Computed values

Formula  System  Functional  Remark  Result
a free-standing (101) film of 6 cation layers cut from rutile (P42/mnm) GeO2  2×1 cell, with 2 HF taken up on each face per 46 Å² cell  LDA on r²SCAN+rVV10 geometries  not checked against measurements; sensitive to the arrangement of H  size of the vacuum-level shift from one face to the other 0.00 eV
a free-standing (101) film of 8 cation layers cut from monoclinic (P21/c) Hf0.5Zr0.5O2  Hf and Zr in alternate planes, with 3 H2O taken up on each face per 41 Å² cell  r²SCAN+rVV10  not checked against measurements; sensitive to the arrangement of H  size of the vacuum-level shift from one face to the other 0.01 eV; change in ionization potential relative to the bare film (from the bulk VBM, averaged over both surfaces) -0.12 eV
6-cation-layer (100) free-standing slab of GaN in the body-centred tetragonal (P42/mnm) phase  4 H2O adsorbed per side per 35 Å², (2×1) surface unit cell, indices of the 5.5 × 5.5 × 3.2 Å bulk cell  r²SCAN+rVV10  not checked against measurements; sensitive to the arrangement of H  size of the vacuum-level shift from one face to the other 0.00 eV; change in ionization potential relative to the bare film (from the bulk VBM, averaged over both surfaces) -1.52 eV